Computed values

formula, case, functional, remark, isotropic C-13 hyperfine coupling of the atom with the most spin (charge state +1) [MHz]
near-interface carbon interstitial in SiO2/4H-SiC(1-100), "1.0 Å into the amorphous SiO2 from interface 1, bonded to 1 C + 1 O at charge +2, bonded to 1 O at charge -2", HSE06, one site in one model; its rebonding leaves an atom further out short of a bond; this method missed its lab check, 107.7